First-principles data

Calculations on CaCu2Ga5 [Immm] with r²SCAN yield a first-neighbor distance r(Cu–Ga) of 2.39 Å and a first-neighbor distance r(Ca–Cu) of 3.16 Å.
With r²SCAN, we obtain for Nb4V2C3P3 [C2/c] a first-neighbor distance r(V–C) of 2.10 Å, a first-neighbor distance r(Nb–C) of 2.19 Å and a first-neighbor distance r(V–P) of 2.47 Å.
Calculations on Sr2Pd2Pt [Immm] with r²SCAN yield a first-neighbor distance r(Pd–Pt) of 2.71 Å and a first-neighbor distance r(Sr–Pd) of 3.06 Å.
With r2SCAN+rVV10, we obtain for C18H18N2O [P2_1] a first-neighbor distance r(H–N) of 1.02 Å, a first-neighbor distance r(C–H) of 1.08 Å, a first-neighbor distance r(C–O) of 1.21 Å, a distance between nearest carbon atoms of 1.33 Å and a first-neighbor distance r(C–N) of 1.37 Å.
Calculations on TiNbMo2 [Fm-3m] with r²SCAN yield a first-neighbor distance r(Nb–Mo) of 2.76 Å and a first-neighbor distance r(Ti–Mo) of 2.76 Å.
Calculations on (CH3NH3)2NaRuBr6 [C2/m] with r2SCAN+rVV10 yield a first-neighbor distance r(N–H) of 1.02 Å, a first-neighbor distance r(C–H) of 1.09 Å, a first-neighbor distance r(Ru–Br) of 2.52 Å and a first-neighbor distance r(Na–Br) of 2.92 Å.
Calculations on Ba2NiRhIn4 [Amm2] with r²SCAN yield a first-neighbor distance r(Ni–In) of 2.69 Å, a first-neighbor distance r(Rh–In) of 2.79 Å, a first-neighbor distance r(Ba–Rh) of 3.07 Å and a first-neighbor distance r(Ba–Ni) of 3.11 Å.
Calculations on Sc6PuO12 [R-3] with r²SCAN yield a first-neighbor distance r(Pu–O) of 2.05 Å and a first-neighbor distance r(Sc–O) of 2.06 Å.